First-principles data

PET-OMAD-S (machine-learned potential) predicts that Zn5Hg3S5Se3 (space group P3m1) (+2.4% biaxial strain in the (0001) plane) has a strain energy of 8.368 meV/atom and an average in-plane stress (tensile positive) of 2.412 GPa.